Calculated properties

| crystal | case | functional | remark | result |
|---|---|---|---|---|
| the gas-phase ligand exchange ZrF4 + BH3 → ZrHF3 + BH2F | - | collision-limit rate theory on PBE0-D3(BJ)//ωB97X-D3(BJ) | not checked against measurements; no saddle was found, and the real rate may be far lower | upper bound on log10 k_HPL at 100 °C (k in cm³/molecule/s) -17.7; upper bound on log10 k_HPL at 200 °C (k in cm³/molecule/s) -15.6; upper bound on log10 k_HPL at 300 °C (k in cm³/molecule/s) -14.3; upper bound on log10 k_HPL at 400 °C (k in cm³/molecule/s) -13.3 |
| gas-phase ligand-exchange reaction IrCl3 + BH3 → IrHCl2 + BH2Cl | - | collision theory for hard spheres 5 Å across | not checked against measurements; no saddle was found, and the real rate may be far lower; one step's saddle wasn't found in DFT | upper bound on log10 k_HPL at 100 °C (k in cm³/molecule/s) -9.2; upper bound on log10 k_HPL at 200 °C (k in cm³/molecule/s) -9.2; upper bound on log10 k_HPL at 300 °C (k in cm³/molecule/s) -9.1; upper bound on log10 k_HPL at 400 °C (k in cm³/molecule/s) -9.1 |
| gas-phase ligand-exchange reaction ZnCl2 + BH3 → ZnHCl + BH2Cl | - | collision-limit rate theory on CCSD(T)//ωB97X-D3(BJ) | not checked against measurements; no saddle was found, and the real rate may be far lower | upper bound on log10 k_HPL at 100 °C (k in cm³/molecule/s) -11.1; upper bound on log10 k_HPL at 200 °C (k in cm³/molecule/s) -10.5; upper bound on log10 k_HPL at 300 °C (k in cm³/molecule/s) -10.1; upper bound on log10 k_HPL at 400 °C (k in cm³/molecule/s) -9.8 |
| the gas-phase ligand exchange In(CH3)3 + AlH3 → InH(CH3)2 + AlH2(CH3) | - | collision theory for hard spheres 5 Å across | not checked against measurements; no saddle was found, and the real rate may be far lower | upper bound on log10 k_HPL at 100 °C (k in cm³/molecule/s) -9.4; upper bound on log10 k_HPL at 200 °C (k in cm³/molecule/s) -9.3; upper bound on log10 k_HPL at 300 °C (k in cm³/molecule/s) -9.3; upper bound on log10 k_HPL at 400 °C (k in cm³/molecule/s) -9.2 |
| gas-phase oxidative addition CoCp(CO) + SiH4 → CoH(SiH3)Cp(CO) | - | collision-limit rate theory on ωB97M-V//ωB97X-D3(BJ) | this method missed its lab check on rates; no saddle was found, and the real rate may be far lower; needs a change of spin, so may be far slower; may be far slower at low pressure | log10 k (upper bound, k in cm³ molecule⁻¹ s⁻¹, singlet path, high-pressure limit, 100 °C) -9.4; log10 k (upper bound, k in cm³ molecule⁻¹ s⁻¹, singlet path, high-pressure limit, 200 °C) -9.3; log10 k (upper bound, k in cm³ molecule⁻¹ s⁻¹, singlet path, high-pressure limit, 300 °C) -9.4; log10 k (upper bound, k in cm³ molecule⁻¹ s⁻¹, singlet path, high-pressure limit, 400 °C) -9.7 |
| gas-phase ligand-exchange reaction HfF4 + AlH3 → HfHF3 + AlH2F | - | collision-limit rate theory on CCSD(T)//ωB97X-D3(BJ) | not checked against measurements; no saddle was found, and the real rate may be far lower; the pair may be trapped as a complex | upper bound on log10 k_HPL at 100 °C (k in cm³/molecule/s) -11.7; upper bound on log10 k_HPL at 200 °C (k in cm³/molecule/s) -10.9; upper bound on log10 k_HPL at 300 °C (k in cm³/molecule/s) -10.4; upper bound on log10 k_HPL at 400 °C (k in cm³/molecule/s) -10.1 |
| gas-phase ligand-exchange reaction Al(CH3)2Cl + AlH(CH3)2 → AlH(CH3)Cl + Al(CH3)3 | - | collision-limit rate theory on r²SCAN-D4//ωB97X-D3(BJ) | not checked against measurements; no saddle was found, and the real rate may be far lower; the pair may be trapped as a complex | upper bound on log10 k_HPL at 100 °C (k in cm³/molecule/s) -10.4; upper bound on log10 k_HPL at 200 °C (k in cm³/molecule/s) -10.3; upper bound on log10 k_HPL at 300 °C (k in cm³/molecule/s) -10.1; upper bound on log10 k_HPL at 400 °C (k in cm³/molecule/s) -10.1 |
| gas-phase ligand exchange Ni(CH2CHCH2)Cp + AlCl3 → NiCpCl + Al(CH2CHCH2)Cl2 | - | collision-limit rate theory on ωB97M-V//ωB97X-D3(BJ) | not checked against measurements; no saddle was found, and the real rate may be far lower; needs a change of spin, so may be far slower | log10 k (upper bound, k in cm³ molecule⁻¹ s⁻¹, triplet path, high-pressure limit, 100 °C) -16.0; log10 k (upper bound, k in cm³ molecule⁻¹ s⁻¹, triplet path, high-pressure limit, 200 °C) -14.3; log10 k (upper bound, k in cm³ molecule⁻¹ s⁻¹, triplet path, high-pressure limit, 300 °C) -13.1; log10 k (upper bound, k in cm³ molecule⁻¹ s⁻¹, triplet path, high-pressure limit, 400 °C) -12.4 |
| the gas-phase oxidative addition CoCp(CO) + HCl → CoHCpCl(CO) | - | collision-limit rate theory on r²SCAN-D4//ωB97X-D3(BJ) | the same calculation in ωB97M-V missed its lab check on rates; no saddle was found, and the real rate may be far lower; a species has a lower, rearranged form; one step's saddle wasn't found in DFT; needs a change of spin, so may be far slower; may be far slower at low pressure | log10 k (upper bound, k in cm³ molecule⁻¹ s⁻¹, singlet path, high-pressure limit, 100 °C) -9.4; log10 k (upper bound, k in cm³ molecule⁻¹ s⁻¹, singlet path, high-pressure limit, 200 °C) -9.3; log10 k (upper bound, k in cm³ molecule⁻¹ s⁻¹, singlet path, high-pressure limit, 300 °C) -9.3; log10 k (upper bound, k in cm³ molecule⁻¹ s⁻¹, singlet path, high-pressure limit, 400 °C) -9.3 |
| gas-phase ligand-exchange reaction GeCl4 + AlH(CH3)2 → GeHCl3 + Al(CH3)2Cl | - | collision theory for hard spheres 5 Å across | not checked against measurements; no saddle was found, and the real rate may be far lower | upper bound on log10 k_HPL at 100 °C (k in cm³/molecule/s) -9.5; upper bound on log10 k_HPL at 200 °C (k in cm³/molecule/s) -9.4; upper bound on log10 k_HPL at 300 °C (k in cm³/molecule/s) -9.4; upper bound on log10 k_HPL at 400 °C (k in cm³/molecule/s) -9.4 |
| the gas-phase insertion MoCl5 + SiH2 → Mo(SiH2Cl)Cl4 | - | collision theory for hard spheres 5 Å across | not checked against measurements; no saddle was found, and the real rate may be far lower; may be far slower at low pressure | upper bound on log10 k_HPL at 100 °C (k in cm³/molecule/s) -9.4; upper bound on log10 k_HPL at 200 °C (k in cm³/molecule/s) -9.3; upper bound on log10 k_HPL at 300 °C (k in cm³/molecule/s) -9.3; upper bound on log10 k_HPL at 400 °C (k in cm³/molecule/s) -9.2 |
| homogeneous gas reaction CoCl2 + SiH2 → Co(SiH2Cl)Cl (bond insertion) | - | collision theory for hard spheres 5 Å across | not checked against measurements; no saddle was found, and the real rate may be far lower; may be far slower at low pressure | upper bound on log10 k_HPL at 100 °C (k in cm³/molecule/s) -9.4; upper bound on log10 k_HPL at 200 °C (k in cm³/molecule/s) -9.3; upper bound on log10 k_HPL at 300 °C (k in cm³/molecule/s) -9.3; upper bound on log10 k_HPL at 400 °C (k in cm³/molecule/s) -9.2 |
| reaction of CuCl with H2O2 to form Cu(OOH) and HCl in the gas phase | - | collision-limit rate theory on PW6B95-D3(BJ)//ωB97X-D3(BJ) | the same calculation in ωB97M-V missed its lab check on rates; no saddle was found, and the real rate may be far lower | upper bound on log10 k_HPL at 100 °C (k in cm³/molecule/s) -25.1; upper bound on log10 k_HPL at 200 °C (k in cm³/molecule/s) -21.6; upper bound on log10 k_HPL at 300 °C (k in cm³/molecule/s) -19.4; upper bound on log10 k_HPL at 400 °C (k in cm³/molecule/s) -17.7 |
| gas-phase ligand-exchange reaction Zn(C2H5)2 + AlI3 → Zn(C2H5)I + Al(C2H5)I2 | - | collision theory for hard spheres 5 Å across | not checked against measurements; no saddle was found, and the real rate may be far lower | upper bound on log10 k_HPL at 100 °C (k in cm³/molecule/s) -9.6; upper bound on log10 k_HPL at 200 °C (k in cm³/molecule/s) -9.6; upper bound on log10 k_HPL at 300 °C (k in cm³/molecule/s) -9.6; upper bound on log10 k_HPL at 400 °C (k in cm³/molecule/s) -9.5 |
| gas-phase oxidative addition Ru(cymene) + HCl → RuH(cymene)Cl | cymene: p-cymene | collision theory for hard spheres 5 Å across | not checked against measurements; no saddle was found, and the real rate may be far lower; needs a change of spin, so may be far slower; may be far slower at low pressure | log10 k (upper bound, k in cm³ molecule⁻¹ s⁻¹, singlet path, high-pressure limit, 100 °C) -9.4; log10 k (upper bound, k in cm³ molecule⁻¹ s⁻¹, singlet path, high-pressure limit, 200 °C) -9.4; log10 k (upper bound, k in cm³ molecule⁻¹ s⁻¹, singlet path, high-pressure limit, 300 °C) -9.3; log10 k (upper bound, k in cm³ molecule⁻¹ s⁻¹, singlet path, high-pressure limit, 400 °C) -9.3 |
| the gas-phase protolysis Al(CH3)2Cl + H2O2 → Al(CH3)2(OOH) + HCl | - | collision-limit rate theory on CCSD(T)//ωB97X-D3(BJ) | the same calculation in ωB97M-V missed its lab check on rates; no saddle was found, and the real rate may be far lower | upper bound on log10 k_HPL at 100 °C (k in cm³/molecule/s) -12.3; upper bound on log10 k_HPL at 200 °C (k in cm³/molecule/s) -11.8; upper bound on log10 k_HPL at 300 °C (k in cm³/molecule/s) -11.5; upper bound on log10 k_HPL at 400 °C (k in cm³/molecule/s) -11.3 |
| gas-phase ligand-exchange reaction MoO2F2 + Al(CH3)2Cl → MoO2ClF + Al(CH3)2F | - | collision-limit rate theory on ωB97M-V//ωB97X-D3(BJ) | not checked against measurements; no saddle was found, and the real rate may be far lower | upper bound on log10 k_HPL at 100 °C (k in cm³/molecule/s) -9.5; upper bound on log10 k_HPL at 200 °C (k in cm³/molecule/s) -9.5; upper bound on log10 k_HPL at 300 °C (k in cm³/molecule/s) -9.5; upper bound on log10 k_HPL at 400 °C (k in cm³/molecule/s) -9.4 |
| gas-phase reaction Al(CH3CH(CH3)O)(CH3)2 + Si(OH)(OSiH3)3 → Al(CH3)2(OH) + Si(OSiH3)3(OCH(CH3)2) | second reactant: a molecular model of a lone silanol; surface modeled: silica | collision-limit rate theory on r²SCAN-D4//ωB97X-D3(BJ) | not checked against measurements; no saddle was found, and the real rate may be far lower | upper bound on log10 k_HPL at 100 °C (k in cm³/molecule/s) -10.0; upper bound on log10 k_HPL at 200 °C (k in cm³/molecule/s) -10.1; upper bound on log10 k_HPL at 300 °C (k in cm³/molecule/s) -10.1; upper bound on log10 k_HPL at 400 °C (k in cm³/molecule/s) -10.2 |
| homogeneous gas reaction TaI5 + SiF2 → Ta(SiF2I)I4 (bond insertion) | - | collision theory for hard spheres 5 Å across | not checked against measurements; no saddle was found, and the real rate may be far lower; may be far slower at low pressure | upper bound on log10 k_HPL at 100 °C (k in cm³/molecule/s) -9.5; upper bound on log10 k_HPL at 200 °C (k in cm³/molecule/s) -9.5; upper bound on log10 k_HPL at 300 °C (k in cm³/molecule/s) -9.5; upper bound on log10 k_HPL at 400 °C (k in cm³/molecule/s) -9.4 |
| formation of CoHI(CO)2(NO) from Co(CO)2(NO) and HI by gas-phase oxidative addition | - | collision-limit rate theory on ωB97M-V//ωB97X-D3(BJ) | this method missed its lab check on rates; no saddle was found, and the real rate may be far lower; spin-contaminated; one step's saddle wasn't found in DFT; may be far slower at low pressure; the path may end in a higher isomer of the product | upper bound on log10 k_HPL at 100 °C (k in cm³/molecule/s) -9.6; upper bound on log10 k_HPL at 200 °C (k in cm³/molecule/s) -9.5; upper bound on log10 k_HPL at 300 °C (k in cm³/molecule/s) -9.6; upper bound on log10 k_HPL at 400 °C (k in cm³/molecule/s) -9.8 |
| gas-phase protolysis Al(CH3CH(CH3)O)(CH3)2 + HCOOH → Al(HCOO)(CH3)2 + CH3CH(CH3)OH | - | collision theory for hard spheres 5 Å across | not checked against measurements; no saddle was found, and the real rate may be far lower | upper bound on log10 k_HPL at 100 °C (k in cm³/molecule/s) -9.4; upper bound on log10 k_HPL at 200 °C (k in cm³/molecule/s) -9.4; upper bound on log10 k_HPL at 300 °C (k in cm³/molecule/s) -9.3; upper bound on log10 k_HPL at 400 °C (k in cm³/molecule/s) -9.3 |
| gas-phase reaction Ru(cyclo[CHCHCHCHN])(EtCp) + SiF(OSiH3)3 → Ru(EtCp)F + Si(OSiH3)3(cyclo[NCHCHCHCH]) | second reactant: a molecular model of a fluoride; surface modeled: silica | collision-limit rate theory on r²SCAN-D4//ωB97X-D3(BJ) | not checked against measurements; no saddle was found, and the real rate may be far lower | upper bound on log10 k_HPL at 100 °C (k in cm³/molecule/s) -39.2; upper bound on log10 k_HPL at 200 °C (k in cm³/molecule/s) -32.6; upper bound on log10 k_HPL at 300 °C (k in cm³/molecule/s) -28.3; upper bound on log10 k_HPL at 400 °C (k in cm³/molecule/s) -25.3 |
| AlCl3 + (CH3)3CNH2 → Al((CH3)3CNH)Cl2 + HCl (protonolysis, gas phase) | - | collision-limit rate theory on CCSD(T)//ωB97X-D3(BJ) | the same calculation in ωB97M-V missed its lab check on rates; no saddle was found, and the real rate may be far lower; the pair may be trapped as a complex | upper bound on log10 k_HPL at 100 °C (k in cm³/molecule/s) -17.8; upper bound on log10 k_HPL at 200 °C (k in cm³/molecule/s) -16.3; upper bound on log10 k_HPL at 300 °C (k in cm³/molecule/s) -15.3; upper bound on log10 k_HPL at 400 °C (k in cm³/molecule/s) -14.6 |
| homogeneous gas reaction AlCl3 + SiH2 → Al(SiH2Cl)Cl2 (bond insertion) | - | collision theory for hard spheres 5 Å across | not checked against measurements; no saddle was found, and the real rate may be far lower; may be far slower at low pressure | upper bound on log10 k_HPL at 100 °C (k in cm³/molecule/s) -9.4; upper bound on log10 k_HPL at 200 °C (k in cm³/molecule/s) -9.3; upper bound on log10 k_HPL at 300 °C (k in cm³/molecule/s) -9.3; upper bound on log10 k_HPL at 400 °C (k in cm³/molecule/s) -9.2 |